First-principles data

Formula & Space group & System & Theory & Remark & Result \\
\hline
α-cristobalite SiO$_{2}$(101) slab bearing 4.9 single silanols (≡Si-OH) per square nanometer of surface & - & gain peak (mostly the O-H stretch of OH bonded to Ru) in the infrared difference spectrum (after less before, reacting groups only, field normal to the surface, 20 cm-1 line width) of the step O-Ru(C5H5)(CO)2* + H2O → O-Ru(OH)(CO)2* + CpH (earlier: RuCpEt(CO)2 binds at O-H and loses Et as C2H6), in-plane cell area of 1.6 nm² & r²SCAN+rVV10 & not checked against measurements; the product may have lower forms & gain in integrated IR intensity per cell, taken as that of one line of matching height 9.3 km/mol \\
amorphous Zr2Al2O7 & - & one H2 molecule, at one cell's bottleneck, in a ring of 3 Al, 2 Zr and 5 O atoms, centred 1.17 Å from the nearest atom of the undisturbed glass, closest contact H to O 1.74 Å & r²SCAN+rVV10 & a learned potential made the glass; bonds of the glass change; for the intact gas, which may also react with the glass; a lower path may be missing & jump distance 4.6 Å; maximum net displacement of a glass atom in the jump over the barrier 0.2 Å; single-hop migration barrier from the shallower site (coarser settings) 1.58 eV; hopping barrier for that one jump from its deeper minimum, using coarser settings 1.91 eV \\
Al(CH$_{3}$)$_{3}$ adsorbed on a Ru(0001) slab already carrying 3.1 Me-amd per nm² & - & 1.59 nm² cell, Me-amd: N,N'-dimethylacetamidinate & r²SCAN+rVV10//rev-vdW-DF2 & the same calculation in rev-vdW-DF2 missed its lab check on clean surfaces; a pose with a barely broken bond is lower; an adsorbed state may be short-lived; it may split as it lands; the clean surface's cell may differ in width; it binds differently on the clean surface & E$_{ads}$ − E$_{ads}$(clean surface), positive if weaker 1.77 eV \\
pristine β-Si$_{3}$N$_{4}$(10-10) & - & surface Si atom (bonded to 3 N, and to P of the adsorbate; 0.2 Å above the adsorbate-free surface's top heavy atom) beside intact adsorbed PH3, adsorption density 0.76 nm⁻² & r²SCAN+rVV10 & - & shortest Si–N bond 1.66 Å; largest bonded Si–N distance 1.68 Å; silicon–phosphorus bond distance to the adsorbate 2.34 Å \\
zinc-blende GaP & F-43m & O on P's site next to O on P's site, charge -2 & r2SCAN & - & Bader atomic charge at a single P site (distance to defect centre: 3.5 Å) -0.82 e; net Bader charge on a single Ga atom 3.9 Å from the defect centre, 3rd highest in value among 3 inequivalent sites there 0.52 e; Ga Bader charge Q$_{B}$ (single atom, 3.9 Å from defect centre, 2nd highest value among 3 types there) 0.79 e; Bader atomic charge of a single gallium atom located 3.9 Å from the centre of the defect, ranked highest by value of 3 types at that distance 1.03 e; Bader atomic charge at a single P site (distance to defect centre: 4.0 Å) -0.79 e; Bader atomic charge at a single Ga site (distance to defect centre: 4.0 Å) 0.78 e \\
Al2Sc & Fd-3m & free-standing 0.62 nm diameter [110] nanowire, 9 atoms per repeat, as Al6Sc3 & RPBE on rescaled r²SCAN geometries & this method missed its lab check on elements' work functions & electron work function 3.47 eV \\
HfZrO$_{4}$ & #7 & tungsten atom occupying a hafnium lattice site (W$_{Hf}$), spin-1/2 center of approximate C1 symmetry in the +1 charge state, polar o-phase, Hf and Zr ordered on alternate (001) planes & DD-PBE0 on HSE06 geometries & - & total spin population on the Hf atoms 0.01 electrons; total spin population on the O atoms 0.21 electrons; total spin population on the W atoms 0.74 electrons; total spin population on the Zr atoms 0.03 electrons \\
c-BN & - & interstitial tungsten atom (W$_{i}$), neutral, defect concentration 1 × 10²⁰ cm⁻³ & PBEsol (partly with r²SCAN force constants) + T-matrix and Boltzmann transport & the same calculation in r2SCAN missed its lab check; from a small supercell, whose images affect the defect strongly & average phonon-defect relaxation rate 1/τ at 3 THz, force-constant change only 3.0 ns⁻¹; average phonon-defect relaxation rate 1/τ at 4 THz, force-constant change only 12 ns⁻¹; average phonon-defect relaxation rate 1/τ at 6 THz, force-constant change only 130 ns⁻¹; average phonon-defect relaxation rate 1/τ at 8 THz, force-constant change only 310 ns⁻¹; average phonon-defect relaxation rate 1/τ at 12 THz, force-constant change only 360 ns⁻¹; average phonon-defect relaxation rate 1/τ at 16 THz, force-constant change only 290 ns⁻¹ \\